Calculations on O interstitial in an amorphous In-Zn mixed oxide (In:Zn = 1:2 by moles of metal) (site optimized at q = 0 to a peroxide unit, with Zn neighbors 2.04, 2.05 and 2.11 Å from one O and 2.01 and 2.02 Å from the other) with HSE (remark: a learned potential made the glass; not checked against measurements, and a related check on crystals missed; one site in one model) yield a (2−/0) defect level above the top of the valence band of 1.77 eV. With PBEsol + Boltzmann transport with a constant mean free path, we obtain for LaRu4P12 in Im-3 (r2SCAN structure) (remark: the same calculation in r2SCAN missed its lab check) a weak-field ordinary Hall coefficient at 295 K of 2.39 ×10⁻¹⁰ m³/C. Calculations on an O atom (neighbours Ga at 1.86 Å (which has 3 O), Zn at 1.98 Å (4 O), Zn at 2.08 Å (4 O), Zn at 2.17 Å (4 O); 3.55 Å from the defect) at an O vacancy holding one H (charge 0; as H on metal; the missing O was bonded to 4 Zn; nearest metals Zn at 1.7 Å, Zn at 2.0 Å, Zn at 2.3 Å, Zn at 2.7 Å and Zn at 3.2 Å) in amorphous gallium-zinc oxide (1:2 Ga:Zn) with LAK on r2SCAN geometries (remark: a learned potential made the glass; it may ionize in a larger cell; this form is never the stable one in HSE06) yield a s-orbital spin population in the atom's PAW sphere of 0.006 electrons and a p-orbital spin population in the atom's PAW sphere of 0.064 electrons. With r2SCAN+rVV10//PBE0-D3(BJ), we obtain for the gas-phase reaction cyclo[C(CH2CH3)(SiCl3)CHCHCHCH] → cyclo[C(SiCl3)CHCHCHCH] + C2H5 a molar reaction enthalpy at 298 K of 259.9 kJ/mol. With DD-r2SCAN, we obtain for Ge on Al's site in wurtzite AlN in P63mc (in its lowest form at each charge) (remark: not checked against measurements) a lowest principal value of the force dipole tensor at defect charge q = +1, Fermi level at the top of the valence band (positive when it dilates the crystal) of -3.3 eV, an elastic dipole tensor, middle principal component, q = +1, EF at VBM, positive if the defect expands the lattice of -3.3 eV and a P1 in the +1 charge state for EF = Ev (elastic dipole principal values ordered P1 ≥ P2 ≥ P3, positive for dilatation of the crystal) of 7.1 eV. With optB88-vdW//rev-vdW-DF2, we obtain for the reaction 3 IrSi(s) + SiH3Cl(g) → 3/4 Ir4Si5(s) + 1/4 SiCl4(g) + 3/2 H2(g) (remark: not checked against measurements) an electronic energy change of the reaction, ΔE of -0.48 eV, a Gibbs reaction energy at 200 °C, all gases at 1 bar each of -0.74 eV, a Gibbs reaction energy at 300 °C, all gases at 1 bar each of -0.78 eV and a Gibbs reaction energy at 400 °C, all gases at 1 bar each of -0.83 eV. Calculations on rutile TiO2 with 2 Al for Ti and 1 O vacancy in 16 formula units (lowest arrangement found, (100) film at -1% biaxial strain, space group Cm) with DD-PBE0 on r2SCAN+rVV10 geometries (remark: not checked against measurements; the rutile cell can't hold a distortion that may lower it) yield a calculated band gap Eg of 3.33 eV. With transition-state theory on r2SCAN+rVV10, we obtain for the reaction Hf(NO3)4 → HfN4O12* (with its ring open) at a full inhibitor layer of acetylacetone (enol) (bound by Hacac → C5H7O2* + ½ H2; 2.7 per nm²) on clean (111) facet of Cu (in-plane cell area 1.48 nm², pressure of the gas 10 Pa) (remark: not checked against measurements; the inhibitors move aside, over an unknown barrier; with estimated vibrations) a log₁₀ of the net reaction rate per surface site (s⁻¹) at 150 °C, side reactions ignored of 4.1, a log₁₀ of the net reaction rate per surface site (s⁻¹) at 250 °C, side reactions ignored of 4.0 and a log₁₀ of the net reaction rate per surface site (s⁻¹) at 350 °C, side reactions ignored of 4.0. With ωB97M-V//ωB97X-D3(BJ), we obtain for the gas-phase dissociative ionization e⁻ + Se(NEtMe)(OH) → Se(OH) + NEtMe⁺ (rearranged) + 2 e⁻ (remark: not checked against measurements) a minimum energy thermochemically required for the reaction at 0 K of 7.38 eV. Calculations on NEt3 adsorbed on TiN(111), with a full layer of O in the places of the next N, and H on one O in three (coverage 1.08 per nm², intact) with r2SCAN+rVV10 (remark: an idealized termination; at best metastable, as a reacted form is lower in r2SCAN+rVV10) yield an energy cost of deforming the surface to its adsorbed geometry of 0.01 eV, an adsorbate contribution to the deformation energy of 0.04 eV, an adsorbate-surface interaction energy relative to the deformed fragments of -0.70 eV and an E_ads,nl (nonlocal dispersion part of the adsorption energy) of -0.46 eV. With r2SCAN-D4//ωB97X-D3(BJ), we obtain for the gas-phase dissociation Ti(NMe2)2(OH)2 → Ti(NMe2)(OH)2 + NMe2 (remark: not checked against measurements) a BDE(0 K) of 3.09 eV. With r²SCAN, we obtain for near-interface C_O with added H in a-SiO₂/a-InGaZnO₄ (model 2) (z = 1.7 Å into amorphous SiO₂, with z = 0 at interface 1) (remark: one site in one model; a metastable level in HSE06; the passivant doesn't stay bonded at the defect; its depth differs with its charge; the same calculation in HSE06 missed its lab check) a defect level (+2/+1) above EV of a-InGaZnO₄ of 0.20 eV. Calculations on the reaction B-C + H2O → B-OH + H-C of one molecule with one B-C bond in amorphous SiBCN with 8% H (modelled as Si28B24N54C8H10) (lowest found in a search over such bonds) with PBE0-D3(BJ) on r2SCAN+rVV10 geometries (remark: the same calculation in r2SCAN+rVV10 missed its lab check on reaction energies; the glass is a bond-switching model; this glass's gap and easiest reactions may be those of defects) yield an energy change on reaction, starting from the free gas and the gas-free glass (negative when favoured) of -2.49 eV. With GGA-PBEsol, we obtain for the intrinsic stacking fault on (1 1 1) with displacement vector 1/6[1 1 -2] in fcc Al (remark: not checked against measurements) a stacking fault energy of 0.122 J/m². With PBEsol on HSE06 geometries, we obtain for N on As's site next to a vacancy of Ga in zinc-blende GaAs in F-43m (charge -2, spin 1/2, about C1 symmetry) a total net spin on arsenic atoms of 0.81 electrons, a total net spin on gallium atoms of 0.19 electrons and a total net spin on nitrogen atoms of 0.00 electrons. Calculations on Ce-doped t-HfO₂ (P42/nmc, 12.5% Ce on cation sites) (film constrained in plane to the (001) net of the polar phase, biaxially strained by 0%, own lowest-energy orientation, alloy modeled by one Hf₂₈Ce₄O₆₄ SQS) with r2SCAN+rVV10 (remark: this method missed its lab check; the tetragonal cell is distorted, and is tetragonal only on average) yield a mean static k value at fixed strain of 36.4, an ε⊥ at constant strain (4-fold axis in-plane) of 39.0, a smallest eigenvalue of the static εr tensor at zero strain change of 21.7, an intermediate principal static dielectric constant at constant strain of 35.8 and a highest principal static relative permittivity at constant strain of 51.7. Calculations on an In atom (neighbours O at 2.08, 2.10, 2.21, 2.23, 2.29 and 2.63 Å; nearest metal Zn at 2.89 Å) in reduced-density amorphous InGaZnO₄ (ρ = 5.24 g cm⁻³) (no defects, quench #1) with HSE06 ΔSCF on r2SCAN geometries (remark: not checked against measurements; a learned potential made the glass) yield a ΔEB(In 3d) with respect to the pristine-film In average of 0.50 eV. With PBE0-D3(BJ), we obtain for the gas-phase reaction InCl2(NHtBu) → InCl2(NH2) + Me2C=CH2 an absolute wavenumber of the transition state's imaginary normal mode of 1898 cm^-1, a r‡(C···H), breaking of 1.566 Å, a r‡(N···C), breaking of 1.558 Å and a r‡(N···H), forming of 1.195 Å. Calculations on a nearest-neighbor N_O–N_O pair in alpha-quartz silica in P3₂21 (charge +1, spin 1/2, about C1 symmetry, nucleus: Si with 3 O at 1.58 to 1.61 Å and 1 N at 1.81 Å, 1.81 Å from the atom with the most spin) with HSE yield an atomic spin population (Voronoi partitioning) of 0.005 electrons, a s-orbital spin population in the atom's PAW sphere of -0.002 electrons, a p-orbital spin population in the atom's PAW sphere of -0.003 electrons and an integrated d spin density inside the atomic PAW sphere of 0.003 electrons. With r2SCAN-D4//ωB97X-D3(BJ), we obtain for the gas-phase dissociation B(OiPr)3 → B(OiPr)2 + OiPr (remark: not checked against measurements) a BDE(0 K) of 5.49 eV. Calculations on dissociative electron attachment to gas-phase CClBr₂ yielding Cl⁻ and CBr₂ with CCSD(T)//ωB97X-D3(BJ) (remark: not checked against measurements) yield a minimum energy thermochemically required for the reaction at 0 K of -0.67 eV. With harmonic transition-state theory on r2SCAN+rVV10//rev-vdW-DF2, we obtain for the reaction SiF3N(CH3)2* → SiF2N(CH3)2* + F* on Ni/Si-terminated NiSi(111) (remark: the same calculation in rev-vdW-DF2 missed its lab check on barriers; the saddle is mainly another motion than the bond's breaking) a log10(k1/s⁻¹), forward step, T = 200 °C of 6.0, a log10(k1/s⁻¹), forward step, T = 300 °C of 7.0, a log10(k1/s⁻¹), forward step, T = 400 °C of 7.7, a log10(k_rev/s⁻¹) at 300 °C, per site at unit coverages of -4.7 and a log10 of the fraction of gas-phase collisions with the surface that lead to reaction at 300 °C of -3.9. With r2SCAN+rVV10, we obtain for a C atom (bonded to H, O and 2 C; one of 4 alike) of intact adsorbed Ti(OiPr)4 on bare α-Al2O3(0001) (coverage 0.73 per nm²) a bond distance R(C–H) of 1.09 Å, a bond distance R(C–O) of 1.44 Å, a C–C bond length of 1.52 Å and a z − z(top heavy atom of the adsorbate-free surface) of 3.0 Å. Calculations on a C₂H₅ overlayer on the Al-terminated (110) face of γ-TiAl (supercell area of 1.37 nm²) with r2SCAN+rVV10//rev-vdW-DF2 (remark: not checked against measurements; the surface itself rearranges; the slab's lower magnetic state isn't used) yield an E_form per adsorbate (mean, 6.6 nm⁻², reference states CH₄(g), H₂(g)) of 1.41 eV.